dissociative electron capture by gaseous SiClBr₂ to give SiBr₂⁻ and atomic chlorine by ωB97M-V//ωB97X-D3(BJ) (remark: not checked against measurements) -> minimum energy thermochemically required for the reaction at 0 K 1.41 eV
the gas-phase dissociative ionization e⁻ + SeO2Br2 → SeO2Br⁺ (rearranged) + Br + 2 e⁻ by ωB97M-V//ωB97X-D3(BJ) (remark: not checked against measurements) -> minimum energy thermochemically required for the reaction at 0 K 10.29 eV
gas-phase dissociative electron attachment e⁻ + AlCpH → AlH⁻ + Cp by B2GP-PLYP-D3(BJ)//ωB97X-D3(BJ) (remark: not checked against measurements) -> minimum energy thermochemically required for the reaction at 0 K 2.04 eV
the gas-phase dissociative electron attachment e⁻ + AlMe2(vinyl) → AlMe2 + C2H3⁻ by CCSD(T)//ωB97X-D3(BJ) (remark: not checked against measurements) -> minimum energy thermochemically required for the reaction at 0 K 3.28 eV
appearance of I⁺ from gaseous CClBrI under electron impact (co-products: CClBr + 2 e⁻) by ωB97M-V//ωB97X-D3(BJ) (remark: not checked against measurements) -> minimum energy thermochemically required for the reaction at 0 K 11.90 eV
the gas-phase dissociative ionization e⁻ + GeMe3(OMe) → GeMe2(OMe)⁺ + CH3 + 2 e⁻ by r2SCAN-D4//ωB97X-D3(BJ) (remark: not checked against measurements) -> minimum energy thermochemically required for the reaction at 0 K 9.51 eV
polar dissociation of an isolated RhCl(NH₂) molecule to RhCl⁺ and NH₂⁻ by electron impact by r2SCAN-D4//ωB97X-D3(BJ) (remark: not checked against measurements; a ground state's spin is unsure) -> minimum energy thermochemically required for the reaction at 0 K 10.84 eV
the gas-phase dissociative ionization e⁻ + Mg(OEt) → Mg⁺ + OEt + 2 e⁻ by ωB97M-V//ωB97X-D3(BJ) (remark: not checked against measurements; a structure keeps a stray imaginary mode) -> minimum energy thermochemically required for the reaction at 0 K 9.89 eV